Compound  Symmetry  System  Method  Result
Pd2Te2SeS  P21, No. 4  (100) facet, 12.2 Å thick film  DFT (LDA)  density of states within about 0.2 eV of the Fermi level 0.441 states/eV per atom
Ca3ZnAl3Ge2  P-62m  (10-10) surface, 12.1 Å film  BEEF-vdW  work function 3.06 eV